First-principles data

PBEsol + Boltzmann transport with a constant mean free path gives Mg2Cu3Si (P63/mmc) (r2SCAN structure) (remark: the same calculation in r2SCAN missed its lab check; so anisotropic that a polycrystal's value can lie far from the mean) an apparent carrier density from the size of the mean Hall coefficient at 295 K of 4.86 ×10²² cm⁻³ and a Hall mobility at 295 K per nm of mean free path of 0.883 cm²/(V s).
LAK + Boltzmann transport with a constant mean free path predicts that Li (metallic lithium) (Im-3m) (relaxed using the r2SCAN functional) (remark: the same calculation in r2SCAN missed its lab check) has an apparent carrier density from the size of the mean Hall coefficient at 295 K of 4.76 ×10²² cm⁻³ and a Hall mobility at 295 K per nm of mean free path of 1.36 cm²/(V s).
r²SCAN + spin-orbit coupling + Boltzmann transport with a constant mean free path predicts that Lu2Pt (Pnma) (r2SCAN-optimized geometry with lattice parameters b < a < c) (remark: the same calculation in r2SCAN missed its lab check; so anisotropic that a polycrystal's value can lie far from the mean) has an apparent carrier density from the size of the mean Hall coefficient at 295 K of 2.84 ×10²² cm⁻³ and a Hall mobility at 295 K per nm of mean free path of 0.824 cm²/(V s).
LAK + Boltzmann transport with a constant mean free path gives TaMoN (P4/nmm) (r2SCAN structure) (remark: the same calculation in r2SCAN missed its lab check; the lattice has imaginary phonons at 295 K in one or more functionals; so anisotropic that a polycrystal's value can lie far from the mean) an apparent carrier density from the size of the mean Hall coefficient at 295 K of 2.15 ×10²² cm⁻³ and a Hall mobility at 295 K per nm of mean free path of 2.16 cm²/(V s).